First-principles data

At the r2SCAN+rVV10 level, the band of the rock of CH3 bonded to N (the 2nd highest in wavenumber of 4 such; one mode per cell) at the reacting site after the step Hf-O-H* + SiH(NMe2)3 → Hf-O-SiH(NMe2)2* + HNMe2 (earlier: HfCl4 binds at O-H and loses Cl as HCl, then H2O replaces the grafted group's Cl with OH, releasing HCl (three times)) on (101) surface of α-cristobalite SiO2 with 4.9 Q³ silanols/nm² (1.6 nm² surface cell) (remark: not checked against measurements; the product may have lower forms) shows an IR intensity per cell from the dynamic dipole normal to the surface of 4.6 km/mol.